* In4Al2S9 (Cmc21): HSE06 hybrid DFT calculated smallest direct gap 2.72 eV
* YSc3O6 (Ia-3): r2SCAN meta-GGA calculated smallest direct gap 4.24 eV
* Na2Al2Te3S (Cmcm): HSE06 hybrid DFT calculated smallest direct gap 2.59 eV, calculated band-gap energy (incl. SOC) 2.39 eV
* Cs2LiCuTe2 (P-4m2): HSE06+D3 calculated smallest direct gap 2.00 eV, calculated band-gap energy (incl. SOC) 1.66 eV, theoretical density 5.40 g/cm3, energy relative to competing phases 26 meV/atom